Simulation summary

Q: What does r2SCAN+rVV10 give for a surface Si atom (bonded to O and 2 N, and to C of the adsorbate; 2.0 Å below the adsorbate-free surface's top heavy atom) beside reacted CF2 (inserted into a surface Si-N bond) on amorphous Si2N2O terminated with 1.7 NH2, 3.4 OH and 3.4 NH per nm² (adsorbed at a surface density of 0.85 × 10¹⁴ per cm²) (remark: one small patch, and a learned potential made the glass; the surface is metastable, as it has a lower form; other products may be lower)?
A: The bond distance R(Si–O) is 1.62 Å, the smallest bonded Si–N distance is 1.71 Å, the longest Si–N bond length is 1.73 Å and the distance from surface Si to the bonded C atom of the adsorbate is 1.91 Å.